Calculated properties

Crystal	Symmetry	Theory	Result
monoclinic NiSiV	C2/m, monoclinic	r2SCAN+rVV10	density of states within about 0.2 eV of the Fermi energy 0.690 states/eV per atom
tetragonal Al7CuLa2	P4mm, tetragonal	PET-OMAD-S (machine-learned potential)	volume per atom 19.7 Å³/atom